First-principles data

We ran HSE06 on r2SCAN geometries on an In atom (with a share of the trapped electrons; neighbours O at 2.15, 2.17, 2.29 and 2.44 Å; nearest metal Zn at 2.75 Å; 3.81 Å from the defect) at interstitial H (charge -1; as a hydroxyl; nearest metals Zn at 2.4 Å, Ga at 2.4 Å, Ga at 2.5 Å, Ga at 2.7 Å and In at 2.9 Å) in amorphous In-Ga-Zn oxide (In:Ga:Zn = 3:2:1) (remark: such values missed their lab check, which had only other elements; a learned potential made the glass; metals trap two of the electrons, and in HSE06 such forms are almost never as stable as charge +1; includes a lasting rearrangement of the glass) and found that its indium-115 quadrupolar coupling C_Q is -252 MHz and its quadrupolar asymmetry is 0.12.
When an In atom (bonded to 5 O; to 6 O without the defect; 2.48 Å from the defect) at an O vacancy holding one H (charge +1; as H on metal; the missing O was bonded to 4 In; nearest metals In at 2.0 Å, In at 2.3 Å, In at 2.4 Å, In at 2.5 Å and In at 3.3 Å) in amorphous In-Ga-O with In:Ga = 2:1 is calculated with HSE06 on r2SCAN geometries (remark: such values missed their lab check, which had only other elements; a learned potential made the glass; includes a lasting rearrangement of the glass), the indium-115 quadrupolar coupling C_Q is -233 MHz.
When an In atom (bonded to 6 O at 2.16 to 2.33 Å) in amorphous In-Zn-O with In:Zn = 2:1 (defect-free, quenched sample 4) is calculated with r2SCAN with semicore states (remark: such values missed their lab check, which had only other elements; a learned potential made the glass), the indium-115 quadrupolar coupling C_Q is -89 MHz.
We ran r2SCAN with semicore states on an In atom (bonded to 5 O at 2.07 to 2.28 Å) (the lower in coupling of 2 such) in amorphous In-Zn-O with In:Zn = 5:1 (defect-free, quenched sample 6) (remark: such values missed their lab check, which had only other elements; a learned potential made the glass) and found that its indium-115 quadrupolar coupling C_Q is -251 MHz.